First-principles data

Within r2SCAN, BaZn2AsSb (P4/nmm) is found to have an E_form of -0.63 eV/atom. AuSnBi (R3) was studied in MACE-MPA-0 (machine-learned potential), where its E_form equals -0.05 eV/atom. tetragonal Ti4VN4 (I4/m) was studied in r2SCAN+D3(BJ), where its E_form equals -1.79 eV/atom. Within MS0, BaSrTe2 (P4/mmm) is found to have an E_form of -1.91 eV/atom.